When an O atom (of a hydroxyl; neighbours In at 2.10 Å (which has 6 O), In at 2.23 Å (4 O); H at 0.974 Å; 0.97 Å from the defect) at interstitial H (charge -1; as a hydroxyl; nearest metals In at 2.6 Å, In at 2.7 Å, In at 2.9 Å, Ga at 3.1 Å and In at 3.3 Å) in amorphous InGaZnO4 of low density (5.53 g/cm³) is calculated with LAK on r²SCAN geometries (remark: such values missed their lab check; a learned potential made the glass; metals trap two of the electrons, and in HSE06 such forms are almost never as stable as charge +1; the sign means little, as η is near 1), the ¹⁷O quadrupolar coupling constant C_Q is -5.89 MHz and the EFG asymmetry parameter η is 0.90.